Simulation summary

a proton bound to O at the 180° domain wall on (010) in polar orthorhombic (Pca21) HfO2, with the tetragonal pattern reversed and the polar layers in register, which is locally Pbca, charge +1, defect at (0.25, 0.75, 0.25) of the non-polar parent's cell, 3-fold O site, one defect per 53 Å² of wall, wall moving with oxygen crossing the cation plane by r2SCAN on r2SCAN+rVV10 geometries (remark: not checked against measurements) → domain-wall motion barrier without the defect, for the same wall area 0.856 eV